We ran RPBE ΔSCF on r2SCAN+rVV10 geometries on a C atom (bonded to O and Co) of intact adsorbed Co(CO)3(NO) on pristine Cu(111) (adsorbate coverage of 1.14 per nm²) (remark: its lab check passed, but had no case like this) and found that its C 1s core-level binding energy (CLBE, Fermi-level reference, aligned to one measured peak) is 286.11 eV.
When the F-S pair, with F off-centre on a vacant Ru site and S on the Ru site, in hexagonal Ru (#194) (separated by 2.53 Å, their lattice sites by 2.71 Å, no host atom adjacent to both, 3 Ru around F, 96-site supercell) is calculated with r2SCAN meta-GGA, the d<sub>min</sub>(S-Ru) is 2.28 angstrom and the distance of the sulfur atom from its nominal lattice position is 0.62 angstrom.
We ran r2SCAN meta-GGA on Rh impurity at the bcc-Mo Σ13(431)[-111] STGB (solute on the Mo site 3.5 Å away from the interface plane, boundary area of 1.01 nm² per solute atom) (remark: this method missed its lab check) and found that its energy change on moving the solute from a substitutional site in bulk Mo to the segregation site is -0.19 eV.
We ran LC-ωPBE-D3(BJ)/SMD//B3LYP-D4 on the breaking of the Si-N bond by HF<sub>2</sub>⁻(aq) in SiN_x modeled as the cluster SiF<sub>3</sub>-NHSi(NH<sub>2</sub>)<sub>3</sub> (microsolvated by 3 extra waters, 1 mol/L etchant, associative route) (remark: this method missed its lab check; the change with temperature is unreliable; another path, with a much lower barrier, may be taken instead; ωB97M-V's Si-N barriers are far below those from measured etch rates) and found that its log10 k (Eyring, per bond, k in s⁻¹, 80 °C, 1 M etchant) is 5.7.
When Cu on Si's site at the Si core of the 90° Shockley partial in SiC (F-43m) (Burgers vector 1/6⟨112⟩, line along ⟨110⟩, glide plane (111), core structure: glide set, with the double-period reconstruction, one defect per 12.3 Å of line) is calculated with r2SCAN meta-GGA (remark: this method missed its lab check in Si), the E<sub>b</sub> to the dislocation (E<sub>b</sub> > 0 attractive), E<sub>F</sub> − E<sub>VBM</sub> = 0.52 eV is 2.88 eV and the E<sub>b</sub> to the dislocation (E<sub>b</sub> > 0 attractive), E<sub>F</sub> − E<sub>VBM</sub> = 1.72 eV is 2.42 eV.
When Ar interface diffusion at the Ru(0001) ∥ TiN(111) CSL interface (Ti termination) (16:13 coincidence cell, rotation angle 13.9°, TiN strained by 0.3% and 0.3%) is calculated with DFT (PBEsol) (remark: the same calculation in r2SCAN missed its lab check; an idealized interface), the activation energy for diffusion along [2-1-10] (including any defect formation energy) is 3.41 eV, the activation energy for diffusion along [01-10] (including any defect formation energy) is 3.41 eV, the change in diffusion activation energy from bulk to boundary (direction of lowest activation energy) is -0.67 eV and the segregation-corrected activation energy difference, Q<sub>gb</sub> + E<sub>seg</sub> − Q<sub>bulk</sub> (easiest direction) is -2.48 eV.
When the rhodium interstitial in iridium oxide (IrO<sub>2</sub>) (P4<sub>2</sub>/mnm) is calculated with optB86b-vdW on r2SCAN geometries (remark: not checked against measurements), the Rh defect formation energy (reference: elemental bulk Rh) is 4.99 eV.
When attack by H<sub>2</sub>O<sub>2</sub>, with retention of its O–O bond, that ruptures the Sn–O bond of a Sn(OH)F<sub>2</sub>-OSn(OH)<sub>3</sub> cluster representing SnO<sub>2</sub> in aqueous medium (3 additional explicit waters, etchant concentration 1 mol/L, via initial coordination of the entering group to the metal) is calculated with ωB97M-V/C-PCM//B3LYP-D4 (remark: this method missed its lab check; the change with temperature is unreliable; rough, as its top isn't a saddle; the metal has fewer neighbors than in many solids, so may react far more easily than its film; the metal may hold too few waters; ωB97M-V's barriers on metals are below measured ones; forms with a further bridge, which can be much lower, were left out), the log10 k (Eyring, per bond, k in s⁻¹, 80 °C, 1 M etchant) is 2.3.
We ran HISS on an O dangling bond (backed by one Si) with added H near the interface of SiO2 on Si(001) under 1.5% biaxial compression (5.4 Å into the amorphous SiO2 from interface 1) (remark: one site in one model; a nearby site is lower; a lower state of another sort isn't counted; a lower structure may be missing; the same calculation in HSE06 missed its lab check) and found that its energy of the passivation reaction with respect to free H<sub>2</sub> molecules, for a Fermi level at the center of the Si bandgap (negative values exothermic) is -2.67 eV.
We ran DD-r2SCAN on a gallium-on-silicon substitution paired with a zirconium-on-silicon substitution in alpha-quartz silica (P3<sub>2</sub>21) (M<sub>tot</sub> = 2 μ_B at q = +1, M<sub>tot</sub> = 1 μ_B at q = 0, metastable state at q = 0) (remark: it has rearranged away from the named sites; the same atoms are lower as another defect; one vibration describes it poorly; such values missed their lab check) and found that its dimensionless Huang–Rhys coupling constant S for the defect relaxing in charge state +1 from its charge 0 geometry is 54, its effective mode energy in charge state +1, one-dimensional +1/0 configuration coordinate is 32 meV, its dimensionless Huang–Rhys coupling constant S for the defect relaxing in charge state 0 from its charge +1 geometry is 75 and its effective mode energy in charge state 0, one-dimensional +1/0 configuration coordinate is 33 meV.
When an O atom (neighbours Ga at 1.81 Å (which has 4 O), Ga at 1.82 Å (4 O), Zn at 2.03 Å (5 O)) in amorphous In-Ga-Zn oxide (In:Ga:Zn = 1:4:1) (defect-free, quenched sample 3, 1 eV broadening, energy scale calibrated to ZnO's measured peak) is calculated with r2SCAN with half a core hole (remark: not checked against measurements; a learned potential made the glass), the O K-edge XAS peak cross-section (1st of 2 peaks) is 1.36 Mb and the O K-edge absorption cross section at the 2nd of 2 peaks is 0.84 Mb.
We ran r2SCAN meta-GGA on equiatomic iron-cobalt (CoFe) (Pm-3m) (tensile axis ∥ [111], all other σ<sub>ij</sub> = 0) and found that its true stress σ at a tensile strain of 1% is 3.55 GPa, its true stress σ at a tensile strain of 2.5% is 8.26 GPa, its true stress σ at a tensile strain of 5% is 14.5 GPa, its true stress σ at a tensile strain of 7.5% is 19.3 GPa, its true stress σ at a tensile strain of 10% is 23.1 GPa and its true stress σ at a tensile strain of 12.5% is 26.0 GPa.
We ran DD-r2SCAN on Pd on Ge's site in diamond-cubic Ge (Fd-3m) (net spin 1 μB at charge -1 and 0 μB at charge -2) (remark: the spin is unsure) and found that its charge-state transition level (2-/1-) referenced to the VBM is 0.63 eV and its charge-state transition level (2-/1-) under the CBM is 0.08 eV.
We ran optB88-vdW//rev-vdW-DF2 on adsorbed SiHCl<sub>3</sub> on Si-terminated NbSi<sub>2</sub>(10-12) carrying 11.7 pre-adsorbed F per nm² (surface cell area 1.53 nm²) (remark: the same calculation in rev-vdW-DF2 missed its lab check on clean surfaces; the surface itself rearranges; the layer rearranges into a lower form than its reference; may include a further rebuilding of the surface) and found that its adsorption energy E<sub>ads</sub> (negative = bound) is -0.51 eV.
We ran DD-RSH-CAM on a vanadium-on-lithium substitution in ferroelectric lithium niobate (R3c) (remark: less sure for a partly filled d or f shell; the carriers may be the host's own; a charge may not be stable; this method missed its lab check) and found that its charge-state transition level (2-/0) referenced to the VBM is 5.44 eV and its charge-state transition level (2-/0) under the CBM is 0.76 eV.
We ran HSE06 on r2SCAN geometries on an O atom (bonded to 4 In; 3.09 Å from the defect) at interstitial H (charge +1; as a hydroxyl; nearest metals In at 2.6 Å, In at 2.6 Å, In at 2.7 Å, Zn at 2.8 Å and Zn at 2.9 Å) in amorphous In-Zn oxide (In:Zn = 2:1) (remark: such values missed their lab check; a learned potential made the glass) and found that its ¹⁷O C_Q is 2.97 MHz.
When chromium diffusion by exchange with a vacancy in cobalt disilicide (CoSi<sub>2</sub>) (Fm-3m) (substitutional on the Co site, paired with V_Co) is calculated with RPBE on r2SCAN geometries (remark: not checked against measurements; an upper bound; activation energies built on it missed their lab check), the 3D migration barrier is 2.29 eV and the maximum saddle-point energy of the dopant-moving jumps, with the lowest dopant–vacancy pair as zero is 1.98 eV.
When a strontium-on-hafnium substitution paired with an oxygen vacancy in monoclinic hafnium oxide (P2<sub>1</sub>/c) (charge +1, spin 1/2, on the O site with 3 Hf at a mean 2.08 Å, about C1 symmetry, nucleus: Hf with 7 O at 2.02 to 2.26 Å, 4.19 Å from the atom with the most spin) is calculated with PBEsol on HSE06 geometries (remark: this charge is never the stable one; the isotropic part lacks core polarization), the ¹⁷⁷Hf Fermi contact hyperfine interaction is -0.39 MHz and the axial part (A∥ − A<sub>iso</sub>)/2 of the ¹⁷⁷Hf hyperfine tensor is 1.21 MHz.
When a Ga atom (with a share of the trapped electrons; neighbours O at 1.88, 1.91 and 1.98 Å; nearest metal In at 2.63 Å; 1.59 Å from the defect) at an O vacancy holding one H (charge -1; as H on metal; the missing O was bonded to 2 In, 1 Ga and 1 Zn; nearest metals Ga at 1.6 Å, In at 2.1 Å, In at 2.2 Å, Zn at 2.9 Å and Zn at 3.0 Å) in amorphous InGaZnO_x (In/Ga/Zn molar ratio 3/2/1) is calculated with r2SCAN meta-GGA (remark: such values missed their lab check; a learned potential made the glass; it may ionize in a larger cell; metals trap two of the electrons, and in HSE06 such forms are almost never as stable as charge +1), the ⁷¹Ga quadrupole coupling constant (C_Q) is 19.0 MHz and the EFG tensor asymmetry is 0.73.
When indium diffusion by exchange with a vacancy in titanium nitride (TiN) (Fm-3m) (substitutional on the N site, paired with V_N) is calculated with r2SCAN meta-GGA, the Bader atomic charge of indium in the transition-state configuration is -0.60 e, the local magnetic moment on In in the transition state is 0 μ_B, the relaxation volume at the saddle point is 25.4 Å^3, the d<sub>min</sub>(In-N) at the TS is 2.33 angstrom and the d<sub>min</sub>(In-Ti) at the TS is 2.35 angstrom.
When HCOOH adsorbed on a free monolayer of h-BN (coverage 0.74 per nm², intact) is calculated with rev-vdW-DF2//r2SCAN+rVV10 (remark: not checked against measurements), the adsorption energy (negative if bound) is -0.25 eV.
We ran r2SCAN + T-matrix and Boltzmann transport on Cr on Al's site in wurtzite AlN (P63mc) (charge -1, 4 unpaired electrons, no free-carrier scattering, 1e20 defects/cm³, averaged over directions) (remark: this method missed its lab check on dopants that give free carriers; leaves out scattering by the defect's spin or reorientation) and found that its phonon thermal conductivity at 300 K with the defect's mass mismatch but unchanged force constants is 242 W/(m·K).
We ran LAK on r2SCAN geometries on β-Ga2O3 (C2/m) with Te on 4.17% of the Ga sites (1.6×10²¹ cm⁻³) (periodic array of neutral dopants, site beside 6 O, at the undoped r2SCAN lattice, site symmetry m, no spin-orbit coupling) (remark: not checked against measurements; another form is close in energy, and other methods may prefer it; one dopant per cell can't show mixed charge states) and found that its host-band free-carrier count per dopant is 0.00.
We ran HSE06 hybrid DFT on an arsenic-on-lanthanum substitution in cubic lanthanum oxide (Ia-3) (at the 8a Wyckoff position with 6 O nearest neighbours, average distance 2.45 Å) (remark: r2SCAN misplaces the host's 4f levels; the host's gap may be too narrow) and found that its charge-state transition level (0/2+) referenced to the VBM is 2.07 eV and its charge-state transition level (0/2+) under the CBM is 2.88 eV.